First-principles data

compound & symmetry & method & remark & result \\
\hline
BiSc(PO$_4$)$_2$ & P$\bar{3}$m1 & DFT (r2SCAN) & - & m* of holes parallel to the (001) plane 3.0 m0; c-axis hole effective mass 15 m0 \\
LiNi$_3$Ge & Cmcm & DFT (r2SCAN) & - & R at λ = 450 nm 50 %; R at λ = 550 nm 59 %; R at λ = 633 nm 59 %; R at λ = 650 nm 60 % \\
V$_3$WMo & C2/m & DFT (r2SCAN) & - & elastic constant C$_{11}$ 297 GPa; elastic constant C$_{12}$ 197 GPa; elastic constant C$_{13}$ 214 GPa; elastic constant C$_{22}$ 293 GPa; elastic constant C$_{23}$ 213 GPa; elastic constant C$_{33}$ 253 GPa \\
CaAgCuF$_6$ & P$\bar{3}$1c & DFT (r2SCAN) & - & NN Cu–F separation 1.92 Å; NN Ca–F separation 2.27 Å; NN Ag–F separation 2.36 Å \\
Ba$_5$ZnI$_4$ & I4/m & hybrid DFT (HSE06) & - & largest unsigned sphere-projected magnetic moment among zinc sites 0.18 μ_B \\
RbNaGa$_2$H$_8$ & R$\bar{3}$ & hybrid DFT (HSE06) & - & calculated bandgap 6.30 eV \\
NaBiB2O5 & C2 & r²SCAN shifted to the HSE06 gap & - & n$_∞$ 1.77; optical permittivity ε$_{opt}$ 3.14; refractive index at 589 nm 1.81; birefringence in the long-wavelength limit 0.107; refractive-index anisotropy at 589 nm 0.118; reciprocal dispersive power 34 \\
huntite-type dysprosium aluminum borate & - & DFT (r2SCAN) & 4f levels left out & band gap pressure coefficient 12.2 meV/GPa; calculated change in band gap per unit volumetric strain -2.41 eV; calculated hydrostatic deformation potential of the lowest direct gap (dE/d ln V) -2.32 eV; bulk modulus 198 GPa \\
La$_2$Cu$_3$Ag & Fmmm & DFT (r2SCAN) & - & Im ε$_{inter}$ at ħω = 3 eV 8.4; Im ε$_{inter}$ at ħω = 5 eV 4.8 \\
MgNiZn$_4$ & Pmma & DFT (r2SCAN) & - & Im ε$_{inter}$ at ħω = 0.5 eV 117; Im ε$_{inter}$ at ħω = 0.75 eV 68; Im ε$_{inter}$ at ħω = 1 eV 38; Im ε$_{inter}$ at ħω = 1.25 eV 25; Im ε$_{inter}$ at ħω = 1.5 eV 22; Im ε$_{inter}$ at ħω = 2 eV 24 \\
BaMgPdZn$_2$ & Imm2 & DFT (r2SCAN) & - & partial DOS of Ba 5d states at E$_F$ per eV and Ba atom 0.79; partial DOS of Pd 4d states at E$_F$ per eV and Pd atom 0.13; partial DOS of Zn 3d states at E$_F$ per eV and Zn atom 0.006 \\
Au$_2$InSnBi & C2/m & r²SCAN+rVV10 & - & calculated bandgap 0.00 eV \\